[r2SCAN] Ga₅IrReSi [C2/m]: ΔE_f = -0.2 eV/atom
[PBEsol] As₂La₃Se [Immm]: net magnetic moment μ = 0.0 Bohr magnetons per atom
[r2SCAN] B₃Nb₂Sb [Imma]: ΔE_f = -0.6 eV/atom
[r2SCAN] La3SmNi4 [Pmm2], (001) surface, no spin: surface energy γ = 0.6 J/m^2
[r2SCAN] B₄Mg₃ [P6₃/mmc]: G-modulus = 74 GPa, tensile modulus = 182 GPa
[r2SCAN] B₂CaRh₂ [Fddd]: net magnetic moment μ = 0.0 Bohr magnetons per atom
[r2SCAN] Ni₆Si₂Zr₃(310) [Im3̄m]: surface energy γ = 2.4 J/m^2
[r2SCAN+rVV10] Rh5Bi8 [P2/m]: bulk modulus = 65 GPa